formula; symmetry; case; method; remark; result
brunogeierite (Fe₂GeO₄); -; temperature: 300, mass of: O, mass: 4.0; Boltzmann equation in the hybrid HSE06, with O's mass set to 4; without scattering by spins, k-mesh untested; "orientationally averaged κ_ph at T = 300 K from the BTE with HSE06 force constants and an artificial mass for one element 19.06 W/m·K; lattice thermal conductivity along the most conductive direction at 300 K from the Boltzmann transport equation (HSE06, atomic mass of one element changed) 19.78 W/m·K; smallest eigenvalue of κ_lat (HSE06, phonon BTE, T = 300 K, one element's mass altered) 17.63 W/m·K; ratio of maximum to minimum directional lattice thermal conductivity at 300 K from the Boltzmann transport equation with HSE06 and a modified atomic mass for one element 1.12; HSE06-BTE mean phonon thermal conductivity κ_ph at 300 K with no isotope disorder and the mass of one element substituted 19.60 W/m·K; a-axis phonon thermal conductivity κ_ph at T = 300 K from HSE06 Boltzmann transport with one element's mass artificially changed 19.78 W/m·K"
Ga2Al4O9; C2/m; temperature: 300, mass of: Ga, mass: 27.0; Boltzmann equation in the hybrid HSE06, with Ga's mass set to 27; -; "orientationally averaged κ_ph at T = 300 K from the BTE with HSE06 force constants and an artificial mass for one element 25.69 W/m·K; lattice thermal conductivity along the most conductive direction at 300 K from the Boltzmann transport equation (HSE06, atomic mass of one element changed) 30.39 W/m·K; smallest eigenvalue of κ_lat (HSE06, phonon BTE, T = 300 K, one element's mass altered) 21.26 W/m·K; ratio of maximum to minimum directional lattice thermal conductivity at 300 K from the Boltzmann transport equation with HSE06 and a modified atomic mass for one element 1.43; HSE06-BTE mean phonon thermal conductivity κ_ph at 300 K with no isotope disorder and the mass of one element substituted 25.77 W/m·K; average phonon linewidth-to-frequency ratio at 300 K from the HSE06 Boltzmann transport equation with the mass of one element altered 0.84 %"
Ag₂CdGeTe₄; I4̄, No. 82; temperature: 300, mass of: Cd, mass: 200.6; Boltzmann equation in the hybrid HSE06, with Cd's mass set to 200.6; -; "orientationally averaged κ_ph at T = 300 K from the BTE with HSE06 force constants and an artificial mass for one element 1.26 W/m·K; lattice thermal conductivity along the most conductive direction at 300 K from the Boltzmann transport equation (HSE06, atomic mass of one element changed) 1.29 W/m·K; smallest eigenvalue of κ_lat (HSE06, phonon BTE, T = 300 K, one element's mass altered) 1.25 W/m·K; ratio of maximum to minimum directional lattice thermal conductivity at 300 K from the Boltzmann transport equation with HSE06 and a modified atomic mass for one element 1.04; HSE06-BTE mean phonon thermal conductivity κ_ph at 300 K with no isotope disorder and the mass of one element substituted 1.27 W/m·K; average phonon linewidth-to-frequency ratio at 300 K from the HSE06 Boltzmann transport equation with the mass of one element altered 4.60 %"
pyrochlore La₂Sn₂O₇; -; temperature: 300, grain: 20, mass of: La, mass: 45.0; Boltzmann equation in the hybrid HSE06, with La's mass set to 45; -; "orientationally averaged κ_ph at T = 300 K from the BTE with HSE06 force constants and an artificial mass for one element 7.26 W/m·K; lattice thermal conductivity along the most conductive direction at 300 K from the Boltzmann transport equation (HSE06, atomic mass of one element changed) 7.26 W/m·K; smallest eigenvalue of κ_lat (HSE06, phonon BTE, T = 300 K, one element's mass altered) 7.26 W/m·K; ratio of maximum to minimum directional lattice thermal conductivity at 300 K from the Boltzmann transport equation with HSE06 and a modified atomic mass for one element 1.00; HSE06-BTE mean phonon thermal conductivity κ_ph at 300 K with no isotope disorder and the mass of one element substituted 7.31 W/m·K; average phonon linewidth-to-frequency ratio at 300 K from the HSE06 Boltzmann transport equation with the mass of one element altered 2.05 %"
defect chalcopyrite ZnGa2S4; I-4; temperature: 300, grain: 20, mass of: S, mass: 67.0; Boltzmann equation in the hybrid HSE06, with S's mass set to 67; -; "orientationally averaged κ_ph at T = 300 K from the BTE with HSE06 force constants and an artificial mass for one element 11.83 W/m·K; lattice thermal conductivity along the most conductive direction at 300 K from the Boltzmann transport equation (HSE06, atomic mass of one element changed) 14.78 W/m·K; smallest eigenvalue of κ_lat (HSE06, phonon BTE, T = 300 K, one element's mass altered) 10.35 W/m·K; ratio of maximum to minimum directional lattice thermal conductivity at 300 K from the Boltzmann transport equation with HSE06 and a modified atomic mass for one element 1.43; HSE06-BTE mean phonon thermal conductivity κ_ph at 300 K with no isotope disorder and the mass of one element substituted 12.07 W/m·K; average phonon linewidth-to-frequency ratio at 300 K from the HSE06 Boltzmann transport equation with the mass of one element altered 0.70 %"
wurtz-stannite Li₂CdSnS₄; -; temperature: 300, mass of: Li, mass: 63.5; Boltzmann equation in the hybrid HSE06, with Li's mass set to 63.5; -; "orientationally averaged κ_ph at T = 300 K from the BTE with HSE06 force constants and an artificial mass for one element 5.13 W/m·K; lattice thermal conductivity along the most conductive direction at 300 K from the Boltzmann transport equation (HSE06, atomic mass of one element changed) 6.19 W/m·K; smallest eigenvalue of κ_lat (HSE06, phonon BTE, T = 300 K, one element's mass altered) 3.57 W/m·K; ratio of maximum to minimum directional lattice thermal conductivity at 300 K from the Boltzmann transport equation with HSE06 and a modified atomic mass for one element 1.73; HSE06-BTE mean phonon thermal conductivity κ_ph at 300 K with no isotope disorder and the mass of one element substituted 5.24 W/m·K; average phonon linewidth-to-frequency ratio at 300 K from the HSE06 Boltzmann transport equation with the mass of one element altered 2.51 %"
Mo₂O₃; R3̄c, No. 167; temperature: 300, mass of: O, mass: 40.0; Boltzmann equation in the hybrid HSE06, with O's mass set to 40; without scattering by electrons; "orientationally averaged κ_ph at T = 300 K from the BTE with HSE06 force constants and an artificial mass for one element 31.05 W/m·K; lattice thermal conductivity along the most conductive direction at 300 K from the Boltzmann transport equation (HSE06, atomic mass of one element changed) 37.48 W/m·K; smallest eigenvalue of κ_lat (HSE06, phonon BTE, T = 300 K, one element's mass altered) 27.83 W/m·K; ratio of maximum to minimum directional lattice thermal conductivity at 300 K from the Boltzmann transport equation with HSE06 and a modified atomic mass for one element 1.35; HSE06-BTE mean phonon thermal conductivity κ_ph at 300 K with no isotope disorder and the mass of one element substituted 33.64 W/m·K; a-axis phonon thermal conductivity κ_ph at T = 300 K from HSE06 Boltzmann transport with one element's mass artificially changed 27.83 W/m·K"
Ca₄PdO₆; R3̄c, No. 167; temperature: 300, mass of: Ca, mass: 87.6; Boltzmann equation in the hybrid HSE06, with Ca's mass set to 87.6; -; "orientationally averaged κ_ph at T = 300 K from the BTE with HSE06 force constants and an artificial mass for one element 3.08 W/m·K; lattice thermal conductivity along the most conductive direction at 300 K from the Boltzmann transport equation (HSE06, atomic mass of one element changed) 4.02 W/m·K; smallest eigenvalue of κ_lat (HSE06, phonon BTE, T = 300 K, one element's mass altered) 2.61 W/m·K; ratio of maximum to minimum directional lattice thermal conductivity at 300 K from the Boltzmann transport equation with HSE06 and a modified atomic mass for one element 1.54; HSE06-BTE mean phonon thermal conductivity κ_ph at 300 K with no isotope disorder and the mass of one element substituted 3.10 W/m·K; average phonon linewidth-to-frequency ratio at 300 K from the HSE06 Boltzmann transport equation with the mass of one element altered 2.47 %"
ordered Mg₀.₇₅Zn₀.₂₅S; P4̄3m, No. 215; temperature: 300, mass of: Mg, mass: 65.4; Boltzmann equation in the hybrid HSE06, with Mg's mass set to 65.4; -; "orientationally averaged κ_ph at T = 300 K from the BTE with HSE06 force constants and an artificial mass for one element 24.83 W/m·K; lattice thermal conductivity along the most conductive direction at 300 K from the Boltzmann transport equation (HSE06, atomic mass of one element changed) 24.83 W/m·K; smallest eigenvalue of κ_lat (HSE06, phonon BTE, T = 300 K, one element's mass altered) 24.83 W/m·K; ratio of maximum to minimum directional lattice thermal conductivity at 300 K from the Boltzmann transport equation with HSE06 and a modified atomic mass for one element 1.00; HSE06-BTE mean phonon thermal conductivity κ_ph at 300 K with no isotope disorder and the mass of one element substituted 26.70 W/m·K; average phonon linewidth-to-frequency ratio at 300 K from the HSE06 Boltzmann transport equation with the mass of one element altered 1.50 %"
calcite-type VBO₃; -; temperature: 300, grain: 50, mass of: O, mass: 64.0; Boltzmann equation in the hybrid HSE06, with O's mass set to 64; without scattering by spins; "orientationally averaged κ_ph at T = 300 K from the BTE with HSE06 force constants and an artificial mass for one element 19.54 W/m·K; lattice thermal conductivity along the most conductive direction at 300 K from the Boltzmann transport equation (HSE06, atomic mass of one element changed) 19.64 W/m·K; smallest eigenvalue of κ_lat (HSE06, phonon BTE, T = 300 K, one element's mass altered) 19.35 W/m·K; ratio of maximum to minimum directional lattice thermal conductivity at 300 K from the Boltzmann transport equation with HSE06 and a modified atomic mass for one element 1.02; HSE06-BTE mean phonon thermal conductivity κ_ph at 300 K with no isotope disorder and the mass of one element substituted 19.93 W/m·K; a-axis phonon thermal conductivity κ_ph at T = 300 K from HSE06 Boltzmann transport with one element's mass artificially changed 19.64 W/m·K"
MgNi₄O₈; R3̄m, No. 166; temperature: 300, mass of: Mg, mass: 137.0; Boltzmann equation in the hybrid HSE06, with Mg's mass set to 137; without scattering by spins; "orientationally averaged κ_ph at T = 300 K from the BTE with HSE06 force constants and an artificial mass for one element 18.87 W/m·K; lattice thermal conductivity along the most conductive direction at 300 K from the Boltzmann transport equation (HSE06, atomic mass of one element changed) 24.64 W/m·K; smallest eigenvalue of κ_lat (HSE06, phonon BTE, T = 300 K, one element's mass altered) 7.33 W/m·K; ratio of maximum to minimum directional lattice thermal conductivity at 300 K from the Boltzmann transport equation with HSE06 and a modified atomic mass for one element 3.36; HSE06-BTE mean phonon thermal conductivity κ_ph at 300 K with no isotope disorder and the mass of one element substituted 20.00 W/m·K; a-axis phonon thermal conductivity κ_ph at T = 300 K from HSE06 Boltzmann transport with one element's mass artificially changed 24.64 W/m·K"
CaCrTeO₆; Cc, No. 9; temperature: 300, mass of: Ca, mass: 139.0; Boltzmann equation in the hybrid HSE06, with Ca's mass set to 139; without scattering by spins; "orientationally averaged κ_ph at T = 300 K from the BTE with HSE06 force constants and an artificial mass for one element 4.41 W/m·K; lattice thermal conductivity along the most conductive direction at 300 K from the Boltzmann transport equation (HSE06, atomic mass of one element changed) 5.40 W/m·K; smallest eigenvalue of κ_lat (HSE06, phonon BTE, T = 300 K, one element's mass altered) 2.91 W/m·K; ratio of maximum to minimum directional lattice thermal conductivity at 300 K from the Boltzmann transport equation with HSE06 and a modified atomic mass for one element 1.85; HSE06-BTE mean phonon thermal conductivity κ_ph at 300 K with no isotope disorder and the mass of one element substituted 4.47 W/m·K; a-axis phonon thermal conductivity κ_ph at T = 300 K from HSE06 Boltzmann transport with one element's mass artificially changed 5.39 W/m·K"
PbSn(BO₃)₂; R3̄, No. 148; temperature: 300, mass of: Pb, mass: 87.6; Boltzmann equation in the hybrid HSE06, with Pb's mass set to 87.6; -; "orientationally averaged κ_ph at T = 300 K from the BTE with HSE06 force constants and an artificial mass for one element 4.97 W/m·K; lattice thermal conductivity along the most conductive direction at 300 K from the Boltzmann transport equation (HSE06, atomic mass of one element changed) 5.87 W/m·K; smallest eigenvalue of κ_lat (HSE06, phonon BTE, T = 300 K, one element's mass altered) 3.17 W/m·K; ratio of maximum to minimum directional lattice thermal conductivity at 300 K from the Boltzmann transport equation with HSE06 and a modified atomic mass for one element 1.85; HSE06-BTE mean phonon thermal conductivity κ_ph at 300 K with no isotope disorder and the mass of one element substituted 5.03 W/m·K; average phonon linewidth-to-frequency ratio at 300 K from the HSE06 Boltzmann transport equation with the mass of one element altered 2.10 %"
MgMnTe₂; P4̄m2, No. 115; temperature: 300, mass of: Mg, mass: 112.4; Boltzmann equation in the hybrid HSE06, with Mg's mass set to 112.4; without scattering by spins; "orientationally averaged κ_ph at T = 300 K from the BTE with HSE06 force constants and an artificial mass for one element 7.81 W/m·K; lattice thermal conductivity along the most conductive direction at 300 K from the Boltzmann transport equation (HSE06, atomic mass of one element changed) 8.12 W/m·K; smallest eigenvalue of κ_lat (HSE06, phonon BTE, T = 300 K, one element's mass altered) 7.65 W/m·K; ratio of maximum to minimum directional lattice thermal conductivity at 300 K from the Boltzmann transport equation with HSE06 and a modified atomic mass for one element 1.06; HSE06-BTE mean phonon thermal conductivity κ_ph at 300 K with no isotope disorder and the mass of one element substituted 8.00 W/m·K; a-axis phonon thermal conductivity κ_ph at T = 300 K from HSE06 Boltzmann transport with one element's mass artificially changed 7.65 W/m·K"
Mg2InSbN4; Pmn21; temperature: 300, mass of: Mg, mass: 65.4; Boltzmann equation in the hybrid HSE06, with Mg's mass set to 65.4; -; "orientationally averaged κ_ph at T = 300 K from the BTE with HSE06 force constants and an artificial mass for one element 48.93 W/m·K; lattice thermal conductivity along the most conductive direction at 300 K from the Boltzmann transport equation (HSE06, atomic mass of one element changed) 54.99 W/m·K; smallest eigenvalue of κ_lat (HSE06, phonon BTE, T = 300 K, one element's mass altered) 40.36 W/m·K; ratio of maximum to minimum directional lattice thermal conductivity at 300 K from the Boltzmann transport equation with HSE06 and a modified atomic mass for one element 1.36; HSE06-BTE mean phonon thermal conductivity κ_ph at 300 K with no isotope disorder and the mass of one element substituted 56.80 W/m·K; average phonon linewidth-to-frequency ratio at 300 K from the HSE06 Boltzmann transport equation with the mass of one element altered 0.41 %"
Mg6Te5Se; C2/m; temperature: 300, mass of: Te, mass: 32.1; Boltzmann equation in the hybrid HSE06, with Te's mass set to 32.1; -; "orientationally averaged κ_ph at T = 300 K from the BTE with HSE06 force constants and an artificial mass for one element 2.13 W/m·K; lattice thermal conductivity along the most conductive direction at 300 K from the Boltzmann transport equation (HSE06, atomic mass of one element changed) 2.32 W/m·K; smallest eigenvalue of κ_lat (HSE06, phonon BTE, T = 300 K, one element's mass altered) 1.98 W/m·K; ratio of maximum to minimum directional lattice thermal conductivity at 300 K from the Boltzmann transport equation with HSE06 and a modified atomic mass for one element 1.17; HSE06-BTE mean phonon thermal conductivity κ_ph at 300 K with no isotope disorder and the mass of one element substituted 2.14 W/m·K; average phonon linewidth-to-frequency ratio at 300 K from the HSE06 Boltzmann transport equation with the mass of one element altered 6.92 %"
Mg₂GaPN₄; Pmn2₁, No. 31; temperature: 300, mass of: P, mass: 74.9; Boltzmann equation in the hybrid HSE06, with P's mass set to 74.9; -; "orientationally averaged κ_ph at T = 300 K from the BTE with HSE06 force constants and an artificial mass for one element 46.64 W/m·K; lattice thermal conductivity along the most conductive direction at 300 K from the Boltzmann transport equation (HSE06, atomic mass of one element changed) 53.85 W/m·K; smallest eigenvalue of κ_lat (HSE06, phonon BTE, T = 300 K, one element's mass altered) 36.10 W/m·K; ratio of maximum to minimum directional lattice thermal conductivity at 300 K from the Boltzmann transport equation with HSE06 and a modified atomic mass for one element 1.49; HSE06-BTE mean phonon thermal conductivity κ_ph at 300 K with no isotope disorder and the mass of one element substituted 47.79 W/m·K; average phonon linewidth-to-frequency ratio at 300 K from the HSE06 Boltzmann transport equation with the mass of one element altered 0.62 %"
ordered Mg₀.₇₅Hg₀.₂₅Te; P4̄3m, No. 215; temperature: 300, mass of: Hg, mass: 24.3; Boltzmann equation in the hybrid HSE06, with Hg's mass set to 24.3; -; "orientationally averaged κ_ph at T = 300 K from the BTE with HSE06 force constants and an artificial mass for one element 8.66 W/m·K; lattice thermal conductivity along the most conductive direction at 300 K from the Boltzmann transport equation (HSE06, atomic mass of one element changed) 8.66 W/m·K; smallest eigenvalue of κ_lat (HSE06, phonon BTE, T = 300 K, one element's mass altered) 8.66 W/m·K; ratio of maximum to minimum directional lattice thermal conductivity at 300 K from the Boltzmann transport equation with HSE06 and a modified atomic mass for one element 1.00; HSE06-BTE mean phonon thermal conductivity κ_ph at 300 K with no isotope disorder and the mass of one element substituted 8.85 W/m·K; average phonon linewidth-to-frequency ratio at 300 K from the HSE06 Boltzmann transport equation with the mass of one element altered 2.20 %"
Li2CaGeO4; I-42m; temperature: 300, mass of: Ca, mass: 137.3; Boltzmann equation in the hybrid HSE06, with Ca's mass set to 137.3; -; "orientationally averaged κ_ph at T = 300 K from the BTE with HSE06 force constants and an artificial mass for one element 4.75 W/m·K; lattice thermal conductivity along the most conductive direction at 300 K from the Boltzmann transport equation (HSE06, atomic mass of one element changed) 5.19 W/m·K; smallest eigenvalue of κ_lat (HSE06, phonon BTE, T = 300 K, one element's mass altered) 3.86 W/m·K; ratio of maximum to minimum directional lattice thermal conductivity at 300 K from the Boltzmann transport equation with HSE06 and a modified atomic mass for one element 1.34; HSE06-BTE mean phonon thermal conductivity κ_ph at 300 K with no isotope disorder and the mass of one element substituted 4.85 W/m·K; average phonon linewidth-to-frequency ratio at 300 K from the HSE06 Boltzmann transport equation with the mass of one element altered 2.94 %"
Mg₄VO₅; C2/m, No. 12; temperature: 300, mass of: V, mass: 24.3; Boltzmann equation in the hybrid HSE06, with V's mass set to 24.3; without scattering by spins; "orientationally averaged κ_ph at T = 300 K from the BTE with HSE06 force constants and an artificial mass for one element 32.47 W/m·K; lattice thermal conductivity along the most conductive direction at 300 K from the Boltzmann transport equation (HSE06, atomic mass of one element changed) 37.34 W/m·K; smallest eigenvalue of κ_lat (HSE06, phonon BTE, T = 300 K, one element's mass altered) 26.88 W/m·K; ratio of maximum to minimum directional lattice thermal conductivity at 300 K from the Boltzmann transport equation with HSE06 and a modified atomic mass for one element 1.39; HSE06-BTE mean phonon thermal conductivity κ_ph at 300 K with no isotope disorder and the mass of one element substituted 35.04 W/m·K; a-axis phonon thermal conductivity κ_ph at T = 300 K from HSE06 Boltzmann transport with one element's mass artificially changed 32.42 W/m·K"
CdZn7O8; P3m1; temperature: 300, mass of: Cd, mass: 40.1; Boltzmann equation in the hybrid HSE06, with Cd's mass set to 40.1; -; "orientationally averaged κ_ph at T = 300 K from the BTE with HSE06 force constants and an artificial mass for one element 27.27 W/m·K; lattice thermal conductivity along the most conductive direction at 300 K from the Boltzmann transport equation (HSE06, atomic mass of one element changed) 28.97 W/m·K; smallest eigenvalue of κ_lat (HSE06, phonon BTE, T = 300 K, one element's mass altered) 26.42 W/m·K; ratio of maximum to minimum directional lattice thermal conductivity at 300 K from the Boltzmann transport equation with HSE06 and a modified atomic mass for one element 1.10; HSE06-BTE mean phonon thermal conductivity κ_ph at 300 K with no isotope disorder and the mass of one element substituted 29.12 W/m·K; average phonon linewidth-to-frequency ratio at 300 K from the HSE06 Boltzmann transport equation with the mass of one element altered 1.10 %"
MgP₄; P2₁/c, No. 14; temperature: 300, grain: 20, mass of: Mg, mass: 112.4; Boltzmann equation in the hybrid HSE06, with Mg's mass set to 112.4; -; "orientationally averaged κ_ph at T = 300 K from the BTE with HSE06 force constants and an artificial mass for one element 4.74 W/m·K; lattice thermal conductivity along the most conductive direction at 300 K from the Boltzmann transport equation (HSE06, atomic mass of one element changed) 5.41 W/m·K; smallest eigenvalue of κ_lat (HSE06, phonon BTE, T = 300 K, one element's mass altered) 3.80 W/m·K; ratio of maximum to minimum directional lattice thermal conductivity at 300 K from the Boltzmann transport equation with HSE06 and a modified atomic mass for one element 1.42; HSE06-BTE mean phonon thermal conductivity κ_ph at 300 K with no isotope disorder and the mass of one element substituted 4.89 W/m·K; average phonon linewidth-to-frequency ratio at 300 K from the HSE06 Boltzmann transport equation with the mass of one element altered 1.20 %"
Sc₇Au₂Te₂; Imm2, No. 44; temperature: 300, mass of: Au, mass: 45.0; Boltzmann equation in the hybrid HSE06, with Au's mass set to 45; "without scattering by electrons; metallic, and in good metals electrons carry most of the heat; the lattice part leaves out scattering by electrons, so may be too high"; "orientationally averaged κ_ph at T = 300 K from the BTE with HSE06 force constants and an artificial mass for one element 2.36 W/m·K; lattice thermal conductivity along the most conductive direction at 300 K from the Boltzmann transport equation (HSE06, atomic mass of one element changed) 2.80 W/m·K; smallest eigenvalue of κ_lat (HSE06, phonon BTE, T = 300 K, one element's mass altered) 1.93 W/m·K; ratio of maximum to minimum directional lattice thermal conductivity at 300 K from the Boltzmann transport equation with HSE06 and a modified atomic mass for one element 1.45; HSE06-BTE mean phonon thermal conductivity κ_ph at 300 K with no isotope disorder and the mass of one element substituted 2.37 W/m·K; a-axis phonon thermal conductivity κ_ph at T = 300 K from HSE06 Boltzmann transport with one element's mass artificially changed 2.80 W/m·K"
MnGa₂S₄; I4̄, No. 82; temperature: 300, mass of: Mn, mass: 200.6; Boltzmann equation in the hybrid HSE06, with Mn's mass set to 200.6; without scattering by spins; "orientationally averaged κ_ph at T = 300 K from the BTE with HSE06 force constants and an artificial mass for one element 8.16 W/m·K; lattice thermal conductivity along the most conductive direction at 300 K from the Boltzmann transport equation (HSE06, atomic mass of one element changed) 8.25 W/m·K; smallest eigenvalue of κ_lat (HSE06, phonon BTE, T = 300 K, one element's mass altered) 7.97 W/m·K; ratio of maximum to minimum directional lattice thermal conductivity at 300 K from the Boltzmann transport equation with HSE06 and a modified atomic mass for one element 1.04; HSE06-BTE mean phonon thermal conductivity κ_ph at 300 K with no isotope disorder and the mass of one element substituted 8.20 W/m·K; a-axis phonon thermal conductivity κ_ph at T = 300 K from HSE06 Boltzmann transport with one element's mass artificially changed 8.25 W/m·K"
Mg₂GaSbN₄; Pmn2₁, No. 31; temperature: 300, mass of: Ga, mass: 114.8; Boltzmann equation in the hybrid HSE06, with Ga's mass set to 114.8; -; "orientationally averaged κ_ph at T = 300 K from the BTE with HSE06 force constants and an artificial mass for one element 63.54 W/m·K; lattice thermal conductivity along the most conductive direction at 300 K from the Boltzmann transport equation (HSE06, atomic mass of one element changed) 80.80 W/m·K; smallest eigenvalue of κ_lat (HSE06, phonon BTE, T = 300 K, one element's mass altered) 48.20 W/m·K; ratio of maximum to minimum directional lattice thermal conductivity at 300 K from the Boltzmann transport equation with HSE06 and a modified atomic mass for one element 1.68; HSE06-BTE mean phonon thermal conductivity κ_ph at 300 K with no isotope disorder and the mass of one element substituted 67.69 W/m·K; average phonon linewidth-to-frequency ratio at 300 K from the HSE06 Boltzmann transport equation with the mass of one element altered 0.42 %"
CaWO4; I41/a; temperature: 300, mass of: Ca, mass: 87.6; Boltzmann equation in the hybrid HSE06, with Ca's mass set to 87.6; -; "orientationally averaged κ_ph at T = 300 K from the BTE with HSE06 force constants and an artificial mass for one element 2.35 W/m·K; lattice thermal conductivity along the most conductive direction at 300 K from the Boltzmann transport equation (HSE06, atomic mass of one element changed) 2.37 W/m·K; smallest eigenvalue of κ_lat (HSE06, phonon BTE, T = 300 K, one element's mass altered) 2.33 W/m·K; ratio of maximum to minimum directional lattice thermal conductivity at 300 K from the Boltzmann transport equation with HSE06 and a modified atomic mass for one element 1.02; HSE06-BTE mean phonon thermal conductivity κ_ph at 300 K with no isotope disorder and the mass of one element substituted 2.36 W/m·K; average phonon linewidth-to-frequency ratio at 300 K from the HSE06 Boltzmann transport equation with the mass of one element altered 3.02 %"
Na₂MgGeO₄; Pc, No. 7; temperature: 300, mass of: Na, mass: 69.0; Boltzmann equation in the hybrid HSE06, with Na's mass set to 69; -; "orientationally averaged κ_ph at T = 300 K from the BTE with HSE06 force constants and an artificial mass for one element 5.09 W/m·K; lattice thermal conductivity along the most conductive direction at 300 K from the Boltzmann transport equation (HSE06, atomic mass of one element changed) 5.72 W/m·K; smallest eigenvalue of κ_lat (HSE06, phonon BTE, T = 300 K, one element's mass altered) 4.59 W/m·K; ratio of maximum to minimum directional lattice thermal conductivity at 300 K from the Boltzmann transport equation with HSE06 and a modified atomic mass for one element 1.25; HSE06-BTE mean phonon thermal conductivity κ_ph at 300 K with no isotope disorder and the mass of one element substituted 5.10 W/m·K; average phonon linewidth-to-frequency ratio at 300 K from the HSE06 Boltzmann transport equation with the mass of one element altered 2.70 %"
LiSrAs; Pnma; temperature: 300, mass of: Sr, mass: 40.1; Boltzmann equation in the hybrid HSE06, with Sr's mass set to 40.1; -; "orientationally averaged κ_ph at T = 300 K from the BTE with HSE06 force constants and an artificial mass for one element 3.17 W/m·K; lattice thermal conductivity along the most conductive direction at 300 K from the Boltzmann transport equation (HSE06, atomic mass of one element changed) 4.16 W/m·K; smallest eigenvalue of κ_lat (HSE06, phonon BTE, T = 300 K, one element's mass altered) 2.46 W/m·K; ratio of maximum to minimum directional lattice thermal conductivity at 300 K from the Boltzmann transport equation with HSE06 and a modified atomic mass for one element 1.69; HSE06-BTE mean phonon thermal conductivity κ_ph at 300 K with no isotope disorder and the mass of one element substituted 3.18 W/m·K; average phonon linewidth-to-frequency ratio at 300 K from the HSE06 Boltzmann transport equation with the mass of one element altered 2.20 %"
VO; Pmmn, No. 59; temperature: 300, mass of: O, mass: 51.0; Boltzmann equation in the hybrid HSE06, with O's mass set to 51; without scattering by spins; "orientationally averaged κ_ph at T = 300 K from the BTE with HSE06 force constants and an artificial mass for one element 63.28 W/m·K; lattice thermal conductivity along the most conductive direction at 300 K from the Boltzmann transport equation (HSE06, atomic mass of one element changed) 76.09 W/m·K; smallest eigenvalue of κ_lat (HSE06, phonon BTE, T = 300 K, one element's mass altered) 54.58 W/m·K; ratio of maximum to minimum directional lattice thermal conductivity at 300 K from the Boltzmann transport equation with HSE06 and a modified atomic mass for one element 1.39; HSE06-BTE mean phonon thermal conductivity κ_ph at 300 K with no isotope disorder and the mass of one element substituted 63.74 W/m·K; a-axis phonon thermal conductivity κ_ph at T = 300 K from HSE06 Boltzmann transport with one element's mass artificially changed 76.09 W/m·K"
Y₂GaSe; Cmcm, No. 63; temperature: 300, grain: 20, mass of: Se, mass: 200.6; Boltzmann equation in the hybrid HSE06, with Se's mass set to 200.6; "without scattering by electrons; metallic, and in good metals electrons carry most of the heat; the lattice part leaves out scattering by electrons, so may be too high"; "orientationally averaged κ_ph at T = 300 K from the BTE with HSE06 force constants and an artificial mass for one element 9.28 W/m·K; lattice thermal conductivity along the most conductive direction at 300 K from the Boltzmann transport equation (HSE06, atomic mass of one element changed) 12.26 W/m·K; smallest eigenvalue of κ_lat (HSE06, phonon BTE, T = 300 K, one element's mass altered) 4.44 W/m·K; ratio of maximum to minimum directional lattice thermal conductivity at 300 K from the Boltzmann transport equation with HSE06 and a modified atomic mass for one element 2.76; HSE06-BTE mean phonon thermal conductivity κ_ph at 300 K with no isotope disorder and the mass of one element substituted 9.67 W/m·K; a-axis phonon thermal conductivity κ_ph at T = 300 K from HSE06 Boltzmann transport with one element's mass artificially changed 11.14 W/m·K"
BaSrFe₄O₈; P3̄1m, No. 162; temperature: 300, mass of: Ba, mass: 24.0; Boltzmann equation in the hybrid HSE06, with Ba's mass set to 24; without scattering by spins; "orientationally averaged κ_ph at T = 300 K from the BTE with HSE06 force constants and an artificial mass for one element 1.74 W/m·K; lattice thermal conductivity along the most conductive direction at 300 K from the Boltzmann transport equation (HSE06, atomic mass of one element changed) 1.78 W/m·K; smallest eigenvalue of κ_lat (HSE06, phonon BTE, T = 300 K, one element's mass altered) 1.68 W/m·K; ratio of maximum to minimum directional lattice thermal conductivity at 300 K from the Boltzmann transport equation with HSE06 and a modified atomic mass for one element 1.06; HSE06-BTE mean phonon thermal conductivity κ_ph at 300 K with no isotope disorder and the mass of one element substituted 1.75 W/m·K; a-axis phonon thermal conductivity κ_ph at T = 300 K from HSE06 Boltzmann transport with one element's mass artificially changed 1.78 W/m·K"
orthorhombic ZnSnN₂; Pna2₁, No. 33; temperature: 300, mass of: N, mass: 28.0; Boltzmann equation in the hybrid HSE06, with N's mass set to 28; -; "orientationally averaged κ_ph at T = 300 K from the BTE with HSE06 force constants and an artificial mass for one element 37.17 W/m·K; lattice thermal conductivity along the most conductive direction at 300 K from the Boltzmann transport equation (HSE06, atomic mass of one element changed) 37.81 W/m·K; smallest eigenvalue of κ_lat (HSE06, phonon BTE, T = 300 K, one element's mass altered) 36.04 W/m·K; ratio of maximum to minimum directional lattice thermal conductivity at 300 K from the Boltzmann transport equation with HSE06 and a modified atomic mass for one element 1.05; HSE06-BTE mean phonon thermal conductivity κ_ph at 300 K with no isotope disorder and the mass of one element substituted 38.87 W/m·K; average phonon linewidth-to-frequency ratio at 300 K from the HSE06 Boltzmann transport equation with the mass of one element altered 0.70 %"